First-principles data

formula	space group	system	theory	remark	result	expt.
Hf2PbSiO8	Cmm2	-	r²SCAN	-	volume 12 Å³/atom	-
B4CO4	I-4	under 5 GPa pressure	r²SCAN	without LO-TO splitting	highest zone-center phonon 1194 cm-1	-
Nb2W3Cr4	P-3m1	-	SevenNet-0 (machine-learned potential)	-	volume 15 Å³/atom	-
magnesium germanium phosphide	I-42d	uniaxial strain ε = +0.8% along [001]	HISS	-	calculated smallest direct gap 2.438 eV	unstrained MgGeP2 (sphalerite, F-43m): band gap 2.0 eV
Zn2Hf2BiSb	Imma	-	PBEsol	-	formation energy -0.3 eV/atom	-
Cd2SnSe2Te	C2/m	-	r²SCAN	-	density 6.673 g/cm³; mean distance to the nearest neighbour 2.869 Å; mean distance from Cd to its 6 nearest neighbours 2.952 Å	-
B1 calcium oxide	-	-	WC+SOC	-	calculated band gap 3.5 eV	band gap 7.0 eV
ScAgGa	P-6m2	-	PET-MAD-S 1.6 (machine-learned potential)	-	elastic constant C44 35.50 GPa; Poisson's ratio (Hill average) 0.277; longitudinal speed of sound in a polycrystal 4.674 km/s; transverse speed of sound in a polycrystal 2.595 km/s; elastic Debye temperature 326.1 K	-
TaIrCoAl	R3m	-2% biaxial strain in the (110) plane	HSE06	-	magnetic moment 0.0 μB/atom	-
Fr4ZnAs2	R-3m	-	HISS+SOC	-	lowest optical phonon at the zone centre (negative if imaginary) 23.39 cm⁻¹	-
Sr2BaCaMg2P2As2	Cm	-	PET-OMat-S (machine-learned potential)	-	bulk modulus 40 GPa	-
lithium borocarbide	P-6m2	-	PBEsol+D3(BJ)	-	volume 7 Å³/atom	-
Al2PAs	P3m1	-	GFN1-xTB (tight binding)	without LO-TO splitting	highest zone-center phonon 388 cm-1	-
WRu4Al3	I4/mmm	-	HSE06	-	elastic constant C33 462.3 GPa; elastic constant C44 133.5 GPa; Poisson's ratio (Hill average) 0.265; longitudinal speed of sound in a polycrystal 6.647 km/s; transverse speed of sound in a polycrystal 3.758 km/s; elastic Debye temperature 522.5 K	-
RbCsMgCl4	I4mm	-	PBEsol	-	volume 29 Å³/atom	-
NaAgF6	R-3	uniaxial strain ε = +1% along [1-100]	SevenNet-l3i5 (machine-learned potential)	-	volume 15 Å³/atom	-
MgSc2GeN4	I-42m	-	PBEsol	-	hole mass (harmonic mean over directions) 4.036 m_e; shear modulus (Hill average) 49.30 GPa; Young's modulus (Hill average) 132.9 GPa; elastic constant C11 185.8 GPa; elastic constant C12 123.9 GPa	-
InAlPSb	Pmm2	-	r²SCAN	-	longest distance from Al to its first shell of neighbours 2.640 Å	-
Al5P2As2Bi	R3m	-	PET-OMAD-S (machine-learned potential)	-	volume 23 Å³/atom	-
BaMnSO	P2_1/m	-	DD-RSH-CAM	-	calculated band gap 3.4 eV	-
K2PtF4Cl2	I4/mmm	-	r2SCAN-L	-	volume 19 Å³/atom	-
Pd2Si3	P6_3/mmc	+2.4% [0001] uniaxial strain, lateral dimensions fixed	PBEsol+DMFT	-	largest lasting moment of a d shell in the paramagnet 0.024 μB; largest instantaneous moment of a d shell 0.783 μB; mass enhancement of the quasiparticles 1.009	-
Ca3Fe2PbO9	P-3m1	on the lattice of Ba3Fe2PbO9	r²SCAN	-	lowest optical phonon at the zone centre (negative if imaginary) -168.8 cm⁻¹	-
Y3PbC	Pm-3m	-	r²SCAN	-	calculated band gap 0.0 eV	-